Computed values

| Compound | Space group | Case | Method | Work function [eV] |
|---|---|---|---|---|
| cubic MgSi$_{23}$(111) slab | Pm$\bar{3}$n | terminated by Si over 3 Si | r²SCAN | 5.01 |
| hexagonal Nd$_{2}$Zn$_{6}$Ge$_{3}$(10$\bar{1}$0) slab | P$\bar{6}$2m | terminated by Ge over Nd | r²SCAN | 3.49 |
| orthorhombic LaYNiPd(100) slab | Amm2 | terminated by LaNi over YPd | r²SCAN | 2.80 |
| tetragonal Ti$_{2}$Pt$_{2}$AlSb(101) slab | I$\bar{4}$2d | terminated by half a layer of Pt over TiSb | r²SCAN | 4.17 |
| monoclinic LaAu$_{3}$Ge(001) slab | Cm | terminated by half a layer of Au over 2 Au | r²SCAN | 4.75 |
| CaRh2Si2 | I4/mmm | (001) surface, ending in half a plane of Ca over Si | r²SCAN | 2.42 |
| B2CeRu | Pnma | (001) facet, terminated by Ce over Ru | r²SCAN | 3.09 |
| cubic MgZrPt$_{2}$(100) slab | Fm$\bar{3}$m | terminated by half a layer of Pt over MgZr | r²SCAN | 4.44 |
| cubic LaPd$_{3}$S$_{4}$(110) slab | Pm$\bar{3}$n | terminated by LaS$_{2}$ over Pd | r²SCAN | 3.79 |
| NdMgPt | P-62m | (0001) surface, ending in Nd3Pt over Mg3Pt2 | r²SCAN | 3.00 |
| PrCuAl3 | I4mm | (112) surface, ending in Al over PrAl2 | r²SCAN | 4.05 |
| rhombohedral Y$_{8}$SiSe$_{4}$S$_{3}$(0001) slab | R$\bar{3}$m | terminated by half a layer of Se over 4 Y | r²SCAN | 4.51 |